Calculated properties

We ran r2SCAN on TiNb2Sn [F-43m] and found that its volume is 18 Å³/atom.
When CaPd2As2 [I4/mmm] is calculated with r2SCAN, the plasma energy in r2SCAN is 4.96 eV, the resistivity at 300 K of a square wire 8 nm wide in r2SCAN is 26.7 μΩ cm, the phonon-limited resistivity at 77 K by Ziman's formula is 5.52 μΩ cm, the rise of the phonon-limited resistivity with temperature at 300 K in r2SCAN is 0.35 % per K, the Drude lifetime of the electrons at 300 K in r2SCAN is 7.5 fs and the ratio of the highest to the lowest resistivity by direction in r2SCAN is 2.35.
When IrNiLu2 [No. 225] is calculated with PBEsol, the magnetic moment is 0.0 μB/atom.
When Zn2SeBr2 [No. 115] is calculated with a calculation of effective masses (r2SCAN on HSE06+D3's structure, without spin-orbit coupling), the hole mass in the lightest direction is 0.66 mₑ, the holes' distance to the next band at their edge is 0.00 eV, the electrons' least distance to the next band, among the states near their edge is 0.86 eV and the holes' least distance to the next band, among the states near their edge is 0.00 eV.